First-principles data

## Mn5In3O12 (space group P1)
r2SCAN+U results
⟨q_Bader⟩(Mn): 1.81 e
⟨q_Bader⟩(In): 1.97 e
⟨q_Bader⟩(O): -1.24 e

## Rb2Mg3NpF12 (space group R-3m)
r2SCAN shifted to the HSE06 gap results
n_∞: 1.45
electronic contribution to the dielectric constant: 2.11
n at 589 nm: 1.46
static electronic birefringence: 0.019
Δn at 589 nm: 0.020
V_d: 83

## Tl2SrMgF6 (space group C2/m)
r²SCAN results
occupation n_6s per Tl atom: 1.9
centre of gravity of the occupied Tl 6s states with respect to the top of the valence band: -2.01 eV
occupation n_6p per Tl atom: 0.4
centre of gravity of the occupied Tl 6p states with respect to the top of the valence band: -2.44 eV
occupation n_2p per F atom: 5.7
centre of gravity of the occupied F 2p states with respect to the top of the valence band: -2.10 eV

## KCrP2O5S2 (space group C2)
r²SCAN results
depth of the other spin channel's band edge below the valence band maximum: 0.78 eV
E_CBM(opposite spin) − E_CBM: 0.97 eV

## KNpO2(CO3) (space group P6_3/mmc)
r2SCAN shifted to the HSE06 gap results
photon energy at which the direct absorption coefficient reaches 1 μm⁻¹: 4.65 eV
calculated absorption onset energy minus bandgap: 0.64 eV
photon energy at which the direct absorption coefficient reaches 10 μm⁻¹: 7.74 eV
direct absorption coefficient at 589 nm: 0.00 per μm
ideal solar cell efficiency η (thickness L = 0.5 μm, direct absorption): 0.0 %

## C20H8S2 (space group P2_1/c)
r2SCAN+rVV10 results
formation enthalpy: 0.07 eV/atom

## Sc3CoRu2Sn3 (space group P-62m)
r²SCAN results
net magnetic moment μ: 0.11 Bohr magnetons per atom

## Cs2PbCdO4 (space group I-4)
r²SCAN results
conduction-band density-of-states effective mass: 0.42 m_0
N_c at 300 K: 6.7e+18 per cm³
splitting between the lowest and second-lowest conduction bands: 3.82 eV
hole effective mass m_p*: 2.4 m_0
density-of-states mass m_d* for holes: 2.2 m_0
effective density of states in the valence band at 300 K: 8.4e+19 per cm³

## NbCoZn2 (space group F-43m)
r²SCAN results
shear modulus: 53.9 GPa
Young's modulus E: 145 GPa
negative ratio of transverse to axial strain: 0.34
calculated density: 8.60 g/cm3
bulk modulus B: 152 GPa
universal elastic anisotropy (A_U): 2.3

## Ca6PtAg (space group Amm2)
r²SCAN results
hyperbolic window width: 0.00 eV
avg. Im ε_inter for λ from 800 to 2500 nm: 32

## Ca2Mo3O8 (space group P-1)
r2SCAN+U results
second-order elastic constant C44: 34.7 GPa
second-order elastic constant C55: 46.8 GPa
second-order elastic constant C66: 48.6 GPa
second-order elastic constant C14: -4.2 GPa
second-order elastic constant C15: -1.6 GPa
second-order elastic constant C16: -17.0 GPa

## Na4PuO4(OH)3·2H2O (space group P-1)
r2SCAN+U results
magnetic moment on the plutonium atom: 1.01 μB